{"formula": "silicon (Si)", "case": "Sn_Si-Zn_Si, q = 0", "xc": "r²SCAN", "remark": "such values missed their lab check; one k-point can split like atoms by about 0.3 eV; the frozen core may make Si's shifts 10 to 20% too large", "initial-state Si 2p binding-energy shift from the perfect crystal (mean over 2 atoms 2.8 Å from the defect's centre) [eV]": -0.44, "initial-state Si 2p binding-energy shift from the perfect crystal (one atom 2.9 Å from the defect's centre) [eV]": -0.61, "initial-state Si 2p binding-energy shift from the perfect crystal (mean over 2 atoms 3.2 Å from the defect's centre) [eV]": 0.05, "initial-state Si 2p binding-energy shift from the perfect crystal (one atom 3.3 Å from the defect's centre) [eV]": -0.01, "initial-state Si 2p binding-energy shift from the perfect crystal (mean over 3 atoms 4.0 Å from the defect's centre) [eV]": -0.14, "initial-state Si 2p binding-energy shift from the perfect crystal (mean over 2 atoms 4.6 Å from the defect's centre) [eV]": 0.06}
{"formula": "β-silicon nitride", "case": "Al_Si-Si_N, +2 charge state, on the 3-fold coordinated N site (N–Si = 1.73 Å)", "xc": "r²SCAN", "remark": "such values missed their lab check; the frozen core may make Si's shifts 10 to 20% too large", "initial-state Si 2p binding-energy shift from the perfect crystal (one atom 1.4 Å from the defect's centre) [eV]": 0.89, "initial-state Si 2p binding-energy shift from the perfect crystal (one atom 2.7 Å from the defect's centre) [eV]": 1.61, "initial-state Si 2p binding-energy shift from the perfect crystal (one atom 2.9 Å from the defect's centre) [eV]": 1.69, "initial-state Si 2p binding-energy shift from the perfect crystal (one atom 3.1 Å from the defect's centre, the lower in value of 2 sorts there) [eV]": 0.58, "initial-state Si 2p binding-energy shift from the perfect crystal (one atom 3.1 Å from the defect's centre, the higher in value of 2 sorts there) [eV]": 0.68, "initial-state Si 2p binding-energy shift from the perfect crystal (one atom 3.2 Å from the defect's centre, the lower in value of 2 sorts there) [eV]": 0.42}
{"formula": "4H-silicon carbide", "case": "Cl_C-F_i, 4H structure, charge state 0, at the carbon site coordinated by 4 silicon atoms at 1.88 to 1.90 Å", "xc": "r²SCAN", "remark": "such values missed their lab check; the frozen core may make Si's shifts 10 to 20% too large", "initial-state Si 2p binding-energy shift from the perfect crystal (one atom 1.8 Å from the defect's centre) [eV]": 1.13, "initial-state Si 2p binding-energy shift from the perfect crystal (one atom 2.2 Å from the defect's centre) [eV]": 0.90, "initial-state Si 2p binding-energy shift from the perfect crystal (one atom 2.6 Å from the defect's centre) [eV]": -0.63, "initial-state Si 2p binding-energy shift from the perfect crystal (one atom 2.9 Å from the defect's centre, the lower in value of 2 sorts there) [eV]": 0.17, "initial-state Si 2p binding-energy shift from the perfect crystal (one atom 2.9 Å from the defect's centre, the higher in value of 2 sorts there) [eV]": 0.30, "initial-state Si 2p binding-energy shift from the perfect crystal (one atom 3.1 Å from the defect's centre, the lower in value of 2 sorts there) [eV]": 0.04}
{"formula": "α-quartz SiO2", "sg": "P3221", "case": "N on O's site next to S on O's site, charge +1", "xc": "r²SCAN", "remark": "such values missed their lab check; the frozen core may make Si's shifts 10 to 20% too large", "initial-state Si 2p binding-energy shift from the perfect crystal (one atom 1.9 Å from the defect's centre, the lower in value of 2 sorts there) [eV]": 1.10, "initial-state Si 2p binding-energy shift from the perfect crystal (one atom 1.9 Å from the defect's centre, the higher in value of 2 sorts there) [eV]": 1.20, "initial-state Si 2p binding-energy shift from the perfect crystal (one atom 2.8 Å from the defect's centre) [eV]": 1.42, "initial-state Si 2p binding-energy shift from the perfect crystal (one atom 3.4 Å from the defect's centre) [eV]": 1.56}